r2SCAN-L predicts that orthorhombic Co₄HfNbSi₄ (space group Cmmm) has a heat of formation of -0.57 eV/atom.